[optB88-vdW//r²SCAN+rVV10] OH-terminated amorphous SiO₂ (4.1 OH nm⁻²), reaction O-H* + MoCp2H2 → O-MoH(C5H5)2* + H2 (MoCp2H2 = bis(cyclopentadienyl)dihydridomolybdenum) at a full inhibitor layer of (dimethylamino)trimethylsilane (bound by SiMe3(NMe2) + H* → SiC3H9* + C2H7N; 2.8 per nm²), less one molecule per cell,, 1.45 nm² periodic slab model (remark: not checked against measurements; a spectator ligand has slipped on or left its metal; one patch of a glass that a learned potential made; the slab has a lower form): energy of the transition state with respect to the separated reactants = 1.41 eV, activation energy from the adsorbed state = 2.34 eV, inhibitor-induced shift in transition-state energy (inhibited minus uninhibited surface, each at its best site) = 1.59 eV